DFT results

DD-r2SCAN gives a Bi-for-Si substitution (BiSi) in β-silicon nitride in P6₃/m (total magnetic moment 0 μB for q = +1 and 1 μB for q = 0) (remark: one charge is never the lowest (negative U); such values missed their lab check) an emission bandwidth at 0 K for electron capture by a center of charge +1 of 0.64 eV and a PL FWHM (0 K, hole capture, initial charge 0) of 0.60 eV.

DD-r2SCAN gives an As-for-O substitution (AsO) in β-gallium oxide in C2/m (at the O site with 3 Ga neighbors (average distance 1.87 Å), spin moment 1 μB in the +2 charge state and 0 μB in the +1 charge state, with the +2 charge state in a metastable structure) (remark: one charge is never the lowest (negative U); such values missed their lab check) an emission bandwidth at 0 K for electron capture by a center of charge +2 of 0.57 eV.

DD-r2SCAN predicts that a Fe-for-Si substitution (FeSi) in quartz (silica) in P3₂21 (total magnetic moment 4 μB for q = 0 and 5 μB for q = -1, metastable configuration at q = -1) (remark: such values missed their lab check) has an emission bandwidth at 0 K for electron capture by a center of charge 0 of 0.68 eV.

DFT (r2SCAN) gives a Se-for-O substitution (SeO) in α-alumina (total magnetic moment 0 μB for q = +6 and 1 μB for q = +5) (remark: it has rearranged away from the named sites; an unsure charge correction; one charge would lose its carrier to a band; such values missed their lab check) an emission bandwidth at 0 K for electron capture by a center of charge +6 of 0.72 eV.

DD-r2SCAN gives a Mn-for-Ga substitution (MnGa) in IGZO (InGaZnO₄) in P2/m (ordered cations, spin moment of 3 μB in the +1 charge state and 4 μB in the 0 charge state) (remark: such values missed their lab check) an emission bandwidth at 0 K for electron capture by a center of charge +1 of 0.58 eV.

HISS gives the C interstitial (Cᵢ) in m-hafnium oxide (total magnetic moment 0 μB for q = +4 and 1 μB for q = +3, metastable configuration at q = +3) (remark: one charge is never the lowest (negative U); the host also self-traps holes; such values missed their lab check) a PL FWHM (0 K, hole capture, initial charge +3) of 0.56 eV.

DD-r2SCAN predicts that the Mo interstitial (Moᵢ) in 4H-silicon carbide (total magnetic moment 1 μB for q = +1 and 0 μB for q = 0) (remark: such values missed their lab check) has an emission bandwidth at 0 K for electron capture by a center of charge +1 of 0.35 eV and a PL FWHM (0 K, hole capture, initial charge 0) of 0.39 eV.

hybrid DFT (HSE06) predicts that substitutional Pt (PtSi) in silicon (Si) (total magnetic moment 1 μB for q = +1 and 0 μB for q = 0) (remark: the spin is unsure; such values missed their lab check) has a PL FWHM (0 K, hole capture, initial charge 0) of 0.11 eV.

DD-r2SCAN predicts that substitutional Ti (TiGe) in germanium (Ge) (total magnetic moment 0 μB for q = 0 and 1 μB for q = -1) (remark: such values missed their lab check) has an emission bandwidth at 0 K for electron capture by a center of charge 0 of 0.05 eV and a PL FWHM (0 K, hole capture, initial charge -1) of 0.05 eV.

DD-r2SCAN predicts that Mn on Ga's site next to a vacancy of Ga in wurtzite GaN in P63mc (net spin 2 μB at charge -1 and 3 μB at charge -2) (remark: the spin is unsure; may be a broken-symmetry spin state; such values missed their lab check) has an emission bandwidth at 0 K for electron capture by a center of charge -1 of 0.42 eV and a PL FWHM (0 K, hole capture, initial charge -2) of 0.38 eV.